Simulation summary

Compound, Functional, Remark, Result
Re (0001) on top of NiSi₂ (110), r2SCAN+rVV10, this method failed its lab check, work of separation 4.11 J/m²; work of adhesion (at most twice the metal's surface energy) 4.11 J/m²; contact angle 74 degrees
Ni₂Si (101) deposited on RbLaSe₂ (0001), r2SCAN+rVV10, this method failed a lab check: work of separation, work of separation 0.33 J/m²
CuGaS₂ (110) deposited on SiC (110) (F4̄3m), r2SCAN+rVV10, -, work of separation 1.73 J/m²; shortest distance across 1.85 Å; interface dipole -0.20 eV
ScGe (001) deposited on Ca₂Al₂O₅ (110), r2SCAN+rVV10, this method failed a lab check: work of separation, work of separation 1.83 J/m²